Calculated properties

- ordered Ga0.5Al0.25In0.25Te0.375Se0.125S0.5 (Cm, no. 8): rev-vdW-DF2 mean distance from Se to its 3 nearest neighbours 2.500 Å, mean distance from Te to its 3 nearest neighbours 2.643 Å
- cesium dibromoiodate(I) (R-3m, no. 166): PET-OMat-S (machine-learned potential) volume 44 Å³/atom
- RuNiCu (P3m1, no. 156), Ni_Cu (q = 0) defect, 27 atoms per supercell, pure elements as reference: HSE06 (remark: doubtful: it includes the strain energy of another functional's geometry) defect formation energy 0.1 eV
- Au7Ag2 (P-31m): r2SCAN+D4+SOC density of states within about 0.2 eV of the Fermi level 0.259 states/eV per atom
- BaNi4Au8 (I4/mmm, no. 139), Ni_Au (q = 0) defect (14-fold site), periodic cell with 26 atoms: r2SCAN density of states within about 0.4 eV of the Fermi level 0.914 states/eV per atom
- HgGeS (P3m1), (11-20) surface, 8.9 Å film: HSE06 electron affinity 4.3 eV
- CoPd (P-3m1), (10-10) surface, 6.8 Å film: HSE06 (remark: doubtful: it includes the strain energy of another functional's geometry) surface energy 1.6 J/m2
- V2Cr3 (I4/mmm, no. 139), Ta_V defect, 1 out of 10: rMS-RPBEl density of states within about 0.4 eV of the Fermi level 0.770 states/eV per atom
- ZrTa5C6 (Cmmm): r2SCAN volume 11 Å³/atom
- VCu2 (P6/mmm, no. 191): HSE06 density of states within about 0.2 eV of the Fermi level 0.216 states/eV per atom, mean Fermi velocity 5.358 10⁵ m/s
- La3Ag3Zn8 (C2/m, no. 12), Hf_La defect (site 1 of 2), 1 out of 6: PBEsol lattice constant a 9.969 Å, lattice constant b 13.23 Å, lattice constant c 4.458 Å, mean distance from the doped site to its 16 nearest neighbours 3.252 Å, change in volume per atom -2.334 %
- MgMn5Se6 (P-62m, no. 189): r2SCAN net moment 2.1 μB/atom
- BaIrP (Cmce, no. 64): r2SCAN lattice constant a 10.01 Å, lattice constant b 7.712 Å, lattice constant c 7.708 Å, density 8.053 g/cm³, mean distance to the nearest neighbour 2.618 Å, shortest distance between two atoms 2.236 Å
- AgInSbS4 (Imma, no. 74): LDA density of states within about 0.4 eV of the Fermi level 0.314 states/eV per atom
- Ir2Rh (I4/mmm, no. 139), (100) slab, 6.7 Å thick film: LDA surface energy 3.8 J/m2
- ordered W0.5Mo0.5CuAl4 (P312, no. 149), B_i (q = 0) defect, periodic cell with 36 atoms: r2SCAN largest shift of a host atom 0.549 Å